At the r²SCAN level, V_O in amorphous In-Ga-O (In:Ga = 1:2 at. ratio) (Δμ = 0 relative to ½O2, EF = CBM, sample 1 with 180 atoms) (remark: a learned potential made the glass; not checked against measurements; a lower path may be missing) shows a formation energy of the most stable site plus percolation barrier for migration, charge +2 of 3.37 eV.
At the r²SCAN+rVV10 level, monoclinic (P21/c) ZrO2 with Ga on 12.5% of the cation sites and Ta on 12.5% of the cation sites (stress-free, one quasi-random Zr24Ga4Ta4O64 cell) (remark: not checked against measurements) shows a Hill-averaged bulk modulus of 201 GPa and a polycrystalline shear modulus in the Hill approximation of 82 GPa.
At the r²SCAN level, interstitial N in wurtzite GaN (P63mc) (charge -1, atom: N with 1 N at 1.45 Å and 3 Ga at 1.84 to 2.27 Å, part of the defect) shows a net Bader charge on N in the ground state of -1.14 e and a N Bader charge variation ΔQ with respect to the perfect lattice of 0.47 e.
According to r²SCAN+rVV10//rev-vdW-DF2, an adlayer of Al(CH3) on Al-terminated RuAl(100) (1.07 nm² cell) (remark: not checked against measurements) has an adsorbate formation energy averaged over the layer, 0.9 nm⁻², with chemical potentials set by Al(s), CH4(g) and H2(g) of 1.31 eV, an adsorbate formation energy averaged over the layer, 4.7 nm⁻², with chemical potentials set by Al(s), CH4(g) and H2(g) of 0.27 eV, an adsorbate formation energy averaged over the layer, 6.5 nm⁻², with chemical potentials set by Al(s), CH4(g) and H2(g) of 0.26 eV, an adsorbate formation energy averaged over the layer, 8.4 nm⁻², with chemical potentials set by Al(s), CH4(g) and H2(g) of 0.43 eV and an adsorbate formation energy averaged over the layer, 9.3 nm⁻², with chemical potentials set by Al(s), CH4(g) and H2(g) of 0.49 eV.
At the PBE0-D3(BJ)//ωB97X-D3(BJ) level, gaseous TaF2(NH2) (name: amidodifluorotantalum) (remark: not checked against measurements) shows a VIE of 7.10 eV, an adiabatic ionisation potential (AIP) of 7.01 eV, an adiabatic electron affinity Eea of 0.61 eV and an E(neutral) − E(anion) at the anion's equilibrium geometry of 0.82 eV.
At the PW6B95-D3(BJ)//ωB97X-D3(BJ) (ωB97X-V for some structures) level, the product complex of the gas-phase ligand exchange Co(CH2CHCH2)(CO)3 + Zn(C2H5)2 → Co(C2H5)(CO)3 + Zn(CH2CHCH2)(C2H5) (singlet) (remark: not checked against measurements) shows a ΔH(298 K) relative to separated reactants of 31.4 kJ/mol.
According to RPBE//rev-vdW-DF2, the reaction Al(CH3)3* → Al(CH3)2* + CH3* on Al/Sc-terminated Al3Sc(111) precovered with 8.6 Cl per nm² (simulation cell of 1.16 nm² in the surface plane) has an ETS − E(gas-phase reactant) of 2.16 eV.
At the r²SCAN on r²SCAN+rVV10 geometries level, a surface O atom (bonded to Mo of the adsorbate; accepting an H bond from O; 0.8 Å above the adsorbate-free surface's top heavy atom) beside the adsorbed product of the step O-H* + MoCl5 → O-MoCl4* + HCl on hydroxyl-covered monoclinic HfO2(-111) with OH densities of 2.3 nm⁻² (terminal) and 2.3 nm⁻² (bridging) (0.76 nm⁻² coverage) (remark: the product may have lower forms) shows an O Bader charge (ground state) of -0.81 e and a Bader charge of O with the core hole (hole charge included) of -0.56 e.
According to B2GP-PLYP-D3(BJ)//ωB97X-D3(BJ), dissociative electron attachment to gas-phase ZrCl(OH) producing ZrCl⁻ and OH (remark: not checked against measurements; a ground state's spin is unsure; spin-contaminated) has a 0 K thermochemical limit for the reaction of 4.71 eV.
According to r²SCAN+rVV10, one Ru atom on suspended graphene with a V2 defect whose 4 dangling-bond atoms are exchanged alternately for N and O (relaxed adsorption geometry) has a QB(Ru) of 0.96 e, a Hirshfeld-partitioned spin magnetization on Ru of 1.08 Bohr magnetons, a M_tot of 2 Bohr magnetons, a minimum Ru–C separation of 1.94 Å, a minimum Ru–O separation of 1.98 Å and a minimum Ru–N separation of 2.08 Å.
At the rev-vdW-DF2 level, the band of the torsion of CH3 bonded to N (mixed with the rock of CH3 bonded to N; the higher in wavenumber of 2 such; 2 modes per cell) at the reacting site after the step N-H* + HfCp(NMe2)3 → N-Hf(C5H5)(NMe2)2* + HNMe2 on β-Si3N4(0001) covered with NH2 (6.0 nm⁻²) and NH (6.0 nm⁻²) (lateral cell size 1.5 nm²) (remark: such values missed their lab check in r2SCAN+rVV10; the product may have lower forms; less sure, as it couples to atoms that were held) shows an intensity-weighted mean harmonic frequency of 347 1/cm.
According to HSE06-D3//r²SCAN+rVV10, Sn(OMe)4 adsorbed on hydroxylated α-Al2O3(0001), with 15.3 bridging OH per nm² (non-dissociative adsorption, θ = 0.73 nm⁻²) (remark: not checked against measurements) has an Ead (negative values indicate attraction to the surface) of -2.08 eV.
At the r²SCAN level, an In atom (bonded to 6 O; 3.40 Å from the defect) at an O vacancy holding two H (charge 0; as two H on metals; the missing O was bonded to 1 In, 1 Ga and 1 Zn; nearest metals Ga at 1.7 Å, Zn at 1.8 Å, In at 2.7 Å, Zn at 2.8 Å and In at 3.5 Å) in underdense amorphous InGaZnO4 of density 5.24 g/cm³ (remark: such values missed their lab check, which had only other elements; a learned potential made the glass) shows a ¹¹⁵In nuclear quadrupole coupling constant (C_Q) of 201 MHz and a η (EFG) of 0.76.
According to r²SCAN+rVV10//rev-vdW-DF2, W(110) with adsorbed AlH2F (remark: the same calculation in rev-vdW-DF2 missed its lab check on binding energies; some starts fell apart, so it may be short-lived) has a ΔG of adsorption at 200 °C and a pressure of 10 Pa, harmonic adsorbate model of -2.55 eV, a ΔG of adsorption at 300 °C and a pressure of 10 Pa, harmonic adsorbate model of -2.30 eV and a ΔG of adsorption at 400 °C and a pressure of 10 Pa, harmonic adsorbate model of -2.06 eV.
At the r²SCAN+rVV10 level, a freestanding (110)-oriented tetragonal Hf0.5Zr0.5O2 (P42/nmc) thin film with a thickness of 6 cation layers (indexed on a 3.6 × 3.6 × 5.2 Å cell, Hf and Zr in alternate planes, 1×2 cell, bare, held to its symmetry) (remark: not checked against measurements; keeps its phase only while its symmetry is held) shows an E_surf (mean of both faces) of 2.11 J/m^2, a total energy relative to the bulk m-phase (P21/c) of 669.3 meV per cation, a relative energy (vs. this slab's lowest-energy structure found) of 141 meV per cation and a size of the vacuum-level shift from one face to the other of 0.00 eV.
According to optB88-vdW//rev-vdW-DF2, Al(ads) on Ir(111) predosed with Al to 11.6 atoms per nm² (simulation cell of 1.03 nm² in the surface plane) (remark: the same calculation in rev-vdW-DF2 missed its lab check on clean surfaces; the surface itself rearranges; the layer rearranges into a higher form than its reference, and a lower one may exist; the search may have missed a lower arrangement of the layer) has a ΔE_form vs. Al(s) of -0.32 eV and a weakening of adsorption relative to the clean surface (positive if weaker) of 0.98 eV.
According to r²SCAN + dilute-defect thermodynamics with r²SCAN vibrations, Al vacancy in Al4Ca (I4/mmm) (site of multiplicity 4 and symmetry -4m2) (remark: this method missed its lab check on diffusion in compounds) has a log10 of the equilibrium defect concentration per lattice site at 400 °C in the stoichiometric crystal of -6.3, a lg cd at thermal equilibrium, 400 °C, +0.2 at.% Al off stoichiometry, cd per lattice site of -7.2 and a lg cd at thermal equilibrium, 400 °C, +0.2 at.% Ca off stoichiometry, cd per lattice site of -3.1.
At the r²SCAN on r²SCAN+rVV10 geometries level, a C atom (bonded to H and 2 C; one of 4 alike) of intact adsorbed benzotriazole on bare Cu(111) (coverage 1.14 per nm²) shows a C Bader charge (ground state) of 0.07 e, a Bader charge of C with the core hole (hole charge included) of -1.27 e, a Bader electron gain ΔN of the adsorbate in response to core ionization (overestimates the transferred charge) of 0.93 and a range (max − min) of C 1s shifts over like atoms in the initial-state approximation of 0.28 eV.
At the LDA on r²SCAN+rVV10 geometries level, an unsupported 8-cation-layer ZrO2 (101) slab cleaved from the centrosymmetric orthorhombic Pbcn phase (indexed with a = 5.0 Å, b = 5.6 Å, c = 5.2 Å, coverage of 2 H2O per 41 Å² on each surface) (remark: the same calculation in r2SCAN+rVV10 missed its lab check; the Pbcn crystal isn't quite a minimum; it may have no barrier to the lower form; only metastable) shows an E_surf (mean of both faces, relative to the crystal and free H2O at 0 K) of 0.07 J/m^2.
At the r²SCAN+rVV10 level, an N atom (in C8H26N4Zr; bonded to 2 C and Zr; one of 2 alike) of reacted Zr(NMe2)4 (turned into C8H26N4Zr (with H2 from the slab, on O)) on α-cristobalite SiO2(101) surface with 4.9 single silanol groups per nm² (0.61 nm⁻² coverage) (remark: other products may be lower) shows an interatomic distance between bonded N and C atoms of 1.45 Å, an interatomic distance between bonded N and Zr atoms of 2.10 Å and a height h above the top non-H atom of the adsorbate-free slab of 2.9 Å.
According to r²SCAN, polar Pca2₁ ZrO2 with cation-site Nb and anion-site N fractions of 3.12% and 1.56% respectively (fully relaxed, single Zr31NbO63N SQS) (remark: not checked against measurements) has a Hill-averaged bulk modulus of 202 GPa and a polycrystalline shear modulus in the Hill approximation of 106 GPa.
According to HSE, an O vacancy holding one H in amorphous In-Ga oxide (In:Ga = 3:1) (Fermi level at the conduction band minimum, against ½O2 and ½H2) (remark: a learned potential made the glass; not checked against measurements) has a site-to-site variation (standard deviation) of ΔHf for the defect with charge +1 of 0.38 eV.
At the HSE06 + Boltzmann transport with a constant mean free path level, Hg2Cd (I4/mmm) (r2SCAN structure) (remark: the same calculation in r2SCAN missed its lab check; the lattice has imaginary phonons at 295 K in one or more functionals; the mean Hall coefficient's sign depends on the scattering that is assumed) shows an ordinary Hall coefficient R0 at 295 K in a weak field parallel to a (negative for electron-like carriers) of 0.613 ×10⁻¹⁰ m³/C, an initial slope dρ_H/dB of the ordinary Hall resistivity at 295 K for B ∥ c (negative if electron-like) of 0.201 ×10⁻¹⁰ m³/C and a directionally averaged low-field Hall coefficient R0 at T = 295 K of 0.476 ×10⁻¹⁰ m³/C.
According to ωB97M-V//ωB97X-D3(BJ), gas-phase ligand exchange between SiH2Cl2 and SiH3N(CH3)2 to form SiHCl2N(CH3)2 and SiH4 (remark: not checked against measurements) has a ΔrH(298 K) of -33.7 kJ/mol, a reaction free energy ΔG at 100 °C and 1 bar of -26.0 kJ/mol, a reaction free energy ΔG at 200 °C and 1 bar of -23.5 kJ/mol, a reaction free energy ΔG at 300 °C and 1 bar of -21.0 kJ/mol and a reaction free energy ΔG at 400 °C and 1 bar of -18.4 kJ/mol.
At the GGA-PBEsol level, Mg/Hf co-substituted wurtzite Al0.75Sc0.25N with cation-site fractions of 2.08% Mg and 2.08% Hf (0 GPa, Al34Sc12HfMgN48 quasirandom supercell, single configuration, one polar domain) (remark: the same calculation in r2SCAN+rVV10 missed its lab check) shows a piezoelectric strain constant d33 of 19.6 pm/V, a piezoelectric strain constant d31 of -7.2 pm/V, a piezoelectric strain constant d15 of -3.0 pm/V and a thin-film piezoelectric coefficient d33,f along c, substrate-clamped of 11.04 pm/V.
According to harmonic transition-state theory on rev-vdW-DF2, the reaction Al(CH3CH(CH2)CH3)(N(CH3)2)* → Al(N(CH3)2)* + CH3CH(CH2)CH3* on Al-terminated Al3Ta(110) (remark: this method missed its lab check on barriers) has a base-10 logarithm of the forward reaction rate constant in s⁻¹ at 200 °C of 1.5, a base-10 logarithm of the forward reaction rate constant in s⁻¹ at 300 °C of 3.3, a base-10 logarithm of the forward reaction rate constant in s⁻¹ at 400 °C of 4.6 and a log10 of the reverse rate constant in s⁻¹ at 300 °C, per site at unit coverages of 10.6.
According to RPBE//rev-vdW-DF2, the reaction SiClOC(CH3)(CHC(CH3)(O))* → SiOC(CH3)(CHC(CH3)(O))* + Cl* on Si-terminated IrSi(011) (axes b < a < c) has an ETS − EIS, with the adsorbed reactant as initial state of 0.34 eV.
At the GGA-PBEsol level, As substituting for Si at the Σ13 (510)[001] symmetric tilt grain boundary in diamond-cubic Si (charge number 0, interfacial solute concentration of one atom per 1.51 nm^2) (remark: not checked against measurements; a carrier is delocalized, so it depends on the cell's size) shows a solute segregation energy to the lowest-energy site from a substitutional site in bulk Si (negative if bound) of -0.23 eV.
At the r²SCAN level, one H atom captured by the Si monovacancy in orthorhombic titanium disilicide (Fddd) (1 Si and 2 Ti around the H atom, energy to form the vacancy counted, H2 gas as the H source, removed Si placed in a pure Si reservoir) (remark: not checked against measurements) shows a dissolution energy neglecting zero-point vibrations of 2.24 eV and a solution energy E_sol including zero-point energy of 2.28 eV.
At the DD-PBE0 level, amorphous indium gallium zinc oxide with In:Ga:Zn = 1:3:2 (remark: a learned potential made the glass; larger cells give narrower gaps) shows a calculated Eg (incl. band tails) of 3.97 eV.
At the HSE06 (relaxed in HSE06) level, F on O's site in amorphous In-Ga-Zn oxide (In:Ga:Zn = 3:1:2) (at an O site originally bonded to In at 2.03 Å, In at 2.05 Å, In at 2.08 Å) (remark: a learned potential made the glass; not checked against measurements; one site in one model) shows a charge-state transition level (+/-) under the CBM of -0.83 eV.
At the r²SCAN-D4//PBE0-D3(BJ) level, the gas-phase reaction Pt(triaz)2 → Pt(triaz) + triaz (triaz: 1,3-diisopropyltriazenido) (remark: not checked against measurements) shows a DH_298 (bond dissociation enthalpy) of 420.1 kJ/mol.